First-principles data

| Compound | Symmetry | System | Functional | Result |
|---|---|---|---|---|
| Hf2N2O | I4/mmm | - | SevenNet-l3i5 (machine-learned potential) | energy of formation -2.27 eV per atom |
| hexagonal Ti3ZnAl3Si2 (titanium zinc aluminum silicide) | P-62m, hexagonal | on the lattice of Sc3ZnAl3Si2 | PBEsol | density of states within about 0.2 eV of the Fermi level 0.768 states/eV per atom; spin polarisation near the Fermi level 4.89 %; largest spin moment on one atom 0.115 μB |
| Au4CuSn3 | Pmm2 | - | optPBE-vdW | calculated band gap 0.00 eV |
| tetragonal TiNi2Si2 (titanium nickel silicide) | I4/mmm, tetragonal | at 10 GPa | r2SCAN | density of states within about 0.2 eV of the Fermi level 0.692 states/eV per atom |
| orthorhombic InAlAsSb | Pmm2, orthorhombic | - | BEEF-vdW | calculated band gap 0.00 eV |
| Hf3Te2 | I4/mmm | +1.5% biaxial strain in the (001) plane, other dimensions held | rVV10 | density of states within about 0.2 eV of the Fermi level 0.602 states/eV per atom; mean in-plane stress, positive in tension 2.990 GPa |
| trigonal Tl2S (thallous sulfide) | P-3m1, trigonal | - | HSE06 | highest zone-centre vibration of the computed cell 212.5 cm⁻¹ |
| anti-CdI2-type dititanium oxide | - | - | OFR2 | density of states within about 0.2 eV of the Fermi level 0.339 states/eV per atom; mean Fermi velocity 4.086 10⁵ m/s |
| orthorhombic InGa3PBi3 | Pmm2, orthorhombic | - | AM05 | volume 30.2 Å³ per atom |
| orthorhombic intermetallic HfGaAl | Imma, orthorhombic | - | SG4 | density of states within about 0.2 eV of the Fermi level 0.322 states/eV per atom |
| monoclinic InAl3Sb2As2 | Cm, monoclinic | - | MACE-MPA-0 (machine-learned potential) | energy of formation -0.23 eV per atom |
| cubic intermetallic Li3Sn | Fm-3m, cubic | at 3 GPa | HSE06 | lowest optical phonon at the zone centre (negative if imaginary) 241.3 cm⁻¹ |